Simulation summary

a-In-Ga-O (cation ratio In:Ga = 1:5), O atom (bonded to 3 Ga; 2.13 Å from the defect) at an O vacancy with two H 4.0 and 5.8 Å away (charge +2; as one H on metal and a hydroxyl; the missing O was bonded to 3 Ga; the metals nearest to the vacant site are Ga at 2.1 Å, Ga at 2.2 Å, Ga at 2.6 Å, Ga at 2.8 Å and Ga at 3.0 Å) by DFT (r2SCAN) (remark: not checked against measurements; a learned potential made the glass; includes a lasting rearrangement of the glass; without the cell's charged background, about 0.2 eV higher per unit of positive charge; with the core hole its sign may differ) => O 1s binding energy shift in the initial-state approximation, relative to the O mean in the pristine film 0.35 eV, O 1s BE shift (initial state only, same atom, defective minus pristine) -0.36 eV